Calculated properties

We ran DFT-r2SCAN on HfTi2ZnB4 in Pmmm and found that its net magnetization is 0.00 μ_B/atom.
When Zn<sub>2</sub>Hg<sub>2</sub>La in I4/mmm is calculated with DFT-PBEsol, the net magnetization is 0.00 μ_B/atom.
When AuI in I4<sub>1</sub>/amd is calculated with r2SCAN+D4, the net magnetization is 0.00 μ_B/atom.
We ran r2SCAN+rVV10 on WTeBr<sub>4</sub> in Cc and found that its net magnetization is 0.00 μ_B/atom.